* Ir [Fm-3m], freestanding 3.11-nm-thick (111)-oriented thin film, 14 atomic layers, with 7.8 N atoms/nm² adsorbed in an ordered layer on the top face: PBEsol on rescaled r2SCAN geometries Fermi-level DOS normalized per conductor atom 0.956 states/(eV atom)
* HfN [Fm-3m], free-standing wire, 0.76 nm across and running along [100],, 18 atoms per repeat, as Hf9N9: PBEsol + non-self-consistent spin-orbit coupling on rescaled r2SCAN geometries DOS at E_F 0.549 states/(eV atom)